First-principles data

SCAN gives trigonal BaMg2P2 in #164 ((10-10)-plane biaxial strain: -1.2%) a calculated band gap of 1.4 eV.

HSE06@PBE predicts that K2AgGaF6 in Fm-3m has a calculated band gap of 4.0 eV.

PET-MAD-S 1.6 (machine-learned potential) gives orthorhombic GeIn2S2Te2 in #44 a volume per atom of 26 Å³/atom.

PET-MAD-S 1.6+D3(BJ) (machine-learned potential) predicts that trigonal Ga4Se3S in #156 has a volume per atom of 24 Å³/atom.

LDA gives hexagonal Mn2CoNiGe2 in #187 a volume per atom of 11 Å³/atom.

PBE predicts that BaHg2Si2Se7 in Pc (+3% biaxial strain in the (001) plane) has a calculated band gap of 1.1 eV.

WC gives a two-dimensional structure of manganese diiodide (remark: not the ground state) a largest on-site spin moment of 4.448 μB.

PBEsol gives rhombohedral Sn2GeSi in #160 a volume per atom of 29 Å³/atom.

MACE-MPA-0 (machine-learned potential) predicts that Ga6P5As in Pmm2 (+0.8% biaxial strain in the (100) plane) has a volume per atom of 22 Å³/atom.

PBE+D3(BJ) predicts that GaB5N4P2 in Cm (at 2 GPa) has a longest center-to-vertex distance in the Ga coordination polyhedron of 1.906 angstrom and a (V − V0)/V0 of -7.707 %.

PBEsol predicts that cubic trilithium bismuthide in #225 (remark: without LO-TO splitting) has a highest-frequency Γ mode without LO–TO splitting of 323 cm^-1.

r²SCAN+rVV10 predicts that Cd2Sn2C3 in R3m has a density of states N(E) averaged over approximately EF ± 0.2 eV of 0.199 states/eV per atom.

PBEsol gives tetragonal CoNi2Si6 in #139 (external pressure of 3 GPa) a (V − V0)/V0 of -1.644 %.

MACE-MPA-0 (machine-learned potential) predicts that tetragonal TaP4 in #123 has a ΔHf of -0.3 eV/atom.

PBEsol predicts that Cd2SnSiO6 in R3 has a volume per atom of 12 Å³/atom.

r2SCAN predicts that a two-dimensional structure of HfSSe (ε_biax = +1% in plane) has a calculated band gap of 1.3 eV.

PBE gives tetragonal lead disulfide in #140 ((100)-plane biaxial strain: +1%) an E_strained − E_unstrained of 0.701 meV per atom and an avg. in-plane stress (+ = tension) of 0.516 GPa.

PBE gives trigonal Mo4BCP2 in #164 an a-axis length of 3.203 angstrom, a c-axis length of 11.54 angstrom, a theoretical density of 7.586 g/cm3 and a mean nearest-neighbour (NN) spacing of 2.265 angstrom.

SevenNet-0 (machine-learned potential) gives tetragonal Ti2CN in #123 (external pressure of 8 GPa) a volume per atom of 10 Å³/atom.

PET-MAD-S 1.6 (machine-learned potential) predicts that orthorhombic BaSnZr2O6 in #25 ((001)-plane biaxial strain: -0.5%) has a volume per atom of 15 Å³/atom.

r2SCAN gives cubic caesium magnesium fluoride in #221 (at the lattice parameters of RbMgF3) (remark: doubtful) a mh* (harmonic average over directions) of 1.119 m_0.

GFN1-xTB (tight binding) predicts that monoclinic In2PAs in #6 ((001)-plane biaxial strain: -0.5%) has a volume per atom of 27 Å³/atom.

PET-OMAD-S (machine-learned potential) predicts that In2Ga3P5 in R3m (at 2 GPa) (remark: without LO-TO splitting) has a highest-frequency Γ mode without LO–TO splitting of 377 cm^-1.

AM05 gives δ-tungsten mononitride (+1.2% [1-100] uniaxial strain) a density of states N(E) averaged over approximately EF ± 0.2 eV of 0.526 states/eV per atom and a Fermi velocity averaged over the Fermi surface of 6.933 10⁵ m/s.